{"formula": "β-Ga2O3", "sg": "C2/m", "case": "Be on Ga's site next to Si on Ga's site, charge +1, spin 1/2, on the Ga site with 4 O at a mean 1.84 Å and the Ga site with 4 O at a mean 1.84 Å, about Cs symmetry, nucleus: Ga with 6 O at 1.92 to 2.08 Å, 4.2 Å from the atom with the most spin, mean of 2 alike", "xc": "DFT-HSE06", "remark": "the isotropic part lacks core polarization", "isotropic hyperfine parameter a(⁶⁹Ga) [MHz]": -3.16, "⁶⁹Ga anisotropic hyperfine parameter b (A∥ = a + 2b) [MHz]": 0.22}